DFT results

Pb₁₆Ti₁₅GeO₄₈ (#139) by r²SCANh -> calculated E_gap 2.58 eV
orthorhombic Ta₃N₅, Zn interstitial by the study of a defect (r²SCAN, against HSE06's band edges) -> mid-gap defect formation energy in the most favourable chemical-potential limit -0.19 eV, interstitial formation energy at mid-gap (elemental reference) -0.19 eV